compound; space group; method; remark; total magnetic moment per atom [μ_B/atom]
AuGe7V16O48; P1; HSE06; the magnetic order is undecided; 0.0
Mn20Co59; I-4; r2SCAN; -; 2.3
Ba4Zn4Ge19; I-42m; r2SCAN; -; 0.0
Ag2WSe4; I-42m; r2SCAN; -; 0.0
silicon monophosphide (SiP); P63/mmc; HSE06; -; 0.0
Cu12Cd6Sn5MoTe17Se6Br; P1; r²SCAN+rVV10; the magnetic order is undecided; 0.1
Rb2PuO4; I4/mmm; r2SCAN; -; 0.0
Ag2AlF5; Immm; r²SCAN+rVV10; -; 0.0
YNiWO6; Pna21; r²SCAN+U; -; 0.1
copper(I) antimonide (Cu3Sb); P21/c; r2SCAN; -; 0.0
Fe14Sn9Sb; Amm2; r2SCAN; the magnetic order is undecided; 1.6
Ti4CuAu3; Pmm2; r2SCAN; -; 0.0
CuAlI4; I-4; r²SCAN+rVV10; -; 0.0
Sr11EuBi12Cu12S36; Pm; r2SCAN; the magnetic order is undecided; 0.1
Tb3H5Se2; P63/mmc; r2SCAN; 4f moments left out; 0.0
La2Sc5Zr3C2N8; Cm; r2SCAN; -; 0.0
TaMo2Te5I; Pmmn; r2SCAN; -; 0.0
CsCuTiTe3; Cmcm; r²SCAN+rVV10; -; 0.0
Zn2NiO4; C2/m; r2SCAN; -; 0.0
RaNiC2; P4122; r²SCAN+rVV10; -; 0.0
LiTcP; P4/nmm; r2SCAN; -; 0.0
RaCa7W8O32; P-4; r²SCANh; -; 0.0
TaSeS2; P21/m; r²SCAN+D4; -; 0.0
dizirconium silicide (Zr2Si); I4/mcm; r²SCAN+rVV10; -; 0.0
Mg23RuMo8O48; P1; HSE06; -; 0.0
ordered NaMgGa0.25Al0.75H6; P-31c; r2SCAN; -; 0.0
HfMoB4; Immm; r2SCAN; -; 0.0
BaTa4O6; P4/mmm; r2SCAN; -; 0.0
Ti2TaO2N; Pmm2; r2SCAN; -; 0.0
Li2CeCl6; P42/mnm; r2SCAN; -; 0.0
TaW8; I4/mmm; r2SCAN; -; 0.0
CaNd4Sb4Te; I4/mmm; r2SCAN; 4f moments left out; 0.0